First-principles data

ωB97M-V/SMD//B3LYP-D4 predicts that the transition state in the aqueous cleavage of the Si-Cl bond of Si(SiH3)3-Cl (a cluster model of silicon after a halogen's etch) by water (no further explicit waters, etchant at 1 mol/L, direct path with no adduct; at this point: Si-O forms, Si-Cl breaks and H transfer) has a Wiberg index of the scissile Si–Cl bond to the leaving group of 0.51, a net atomic charge of the silicon centre from intrinsic atomic orbitals of 0.39 e, an IAO partial charge of the leaving chlorine atom of -0.54 e and a bond order (Wiberg) of the nascent Si–O bond of 0.35.

ωB97M-V/SMD//B3LYP-D4 gives the first transition state in the aqueous cleavage of the Si-Cl bond of Si(SiH3)3-Cl (a cluster model of silicon after a halogen's etch) by water (4 further explicit waters, in pure water, associative path; at this point: Si-O forms) a Wiberg index of the scissile Si–Cl bond to the leaving group of 0.55, a net atomic charge of the silicon centre from intrinsic atomic orbitals of 0.28 e, an IAO partial charge of the leaving chlorine atom of -0.54 e and a bond order (Wiberg) of the nascent Si–O bond of 0.25.